{"compound": "Rh4NiPdZn6", "space_group": "I4/mmm, #139", "method": "r²SCAN", "unit cell dimension a [angstrom]": 4.226, "lattice parameter c [angstrom]": 17.74, "density [g/cm3]": 10.16, "mean nearest-neighbour distance [angstrom]": 2.569}
{"compound": "NbTe3", "space_group": "Cmcm", "method": "r2SCAN+rVV10", "unit cell dimension a [angstrom]": 3.638, "length of lattice vector b [angstrom]": 13.50, "lattice parameter c [angstrom]": 8.715, "density [g/cm3]": 7.380, "mean nearest-neighbour distance [angstrom]": 2.838}
{"compound": "Al4BN4P", "space_group": "R3m", "method": "r²SCAN", "unit cell dimension a [angstrom]": 3.078, "lattice parameter c [angstrom]": 39.60, "density [g/cm3]": 3.155, "mean nearest-neighbour distance [angstrom]": 1.878}
{"compound": "YbLa2O4I", "space_group": "P4/mmm", "system": "+1% biaxial strain in the (001) plane", "method": "HSE06", "unit cell dimension a [angstrom]": 4.048, "lattice parameter c [angstrom]": 9.640, "density [g/cm3]": 6.745, "mean nearest-neighbour distance [angstrom]": 2.479, "d_min(I–first shell) [angstrom]": 3.779, "maximum distance from I to its first-shell neighbors [angstrom]": 4.048}
{"compound": "HfN", "space_group": "P-62m", "system": "-3% biaxial strain in the (0001) plane", "method": "r²SCAN", "unit cell dimension a [angstrom]": 5.217, "lattice parameter c [angstrom]": 3.071, "density [g/cm3]": 13.25, "mean nearest-neighbour distance [angstrom]": 2.169, "d_min(Hf–first shell) [angstrom]": 2.154, "maximum distance from Hf to its first-shell neighbors [angstrom]": 2.198, "lab value": "unstrained HfN (Fm-3m): density 13.8 g/cm³"}
{"compound": "Si2H7NS", "space_group": "Cc, #9", "system": "(001) plane strained biaxially by +0.75%", "method": "r2SCAN+rVV10", "unit cell dimension a [angstrom]": 6.205, "length of lattice vector b [angstrom]": 10.59, "lattice parameter c [angstrom]": 8.357, "density [g/cm3]": 1.372, "mean nearest-neighbour distance [angstrom]": 1.376, "d_min(N–first shell) [angstrom]": 1.027}
{"compound": "Hf2Ta3Si4", "space_group": "P2_1/c, #14", "method": "r²SCAN", "unit cell dimension a [angstrom]": 6.825, "length of lattice vector b [angstrom]": 6.818, "lattice parameter c [angstrom]": 6.660, "density [g/cm3]": 11.50, "mean nearest-neighbour distance [angstrom]": 2.553, "β angle of the conventional unit cell [deg]": 109.4}
{"compound": "Y2Ni4AlSi3", "space_group": "P-4m2, #115", "system": "(001) plane strained biaxially by +1.6%", "method": "r²SCAN", "unit cell dimension a [angstrom]": 4.012, "lattice parameter c [angstrom]": 9.442, "density [g/cm3]": 5.724, "mean nearest-neighbour distance [angstrom]": 2.461, "d_min(Ni–first shell) [angstrom]": 2.277, "maximum distance from Ni to its first-shell neighbors [angstrom]": 2.368}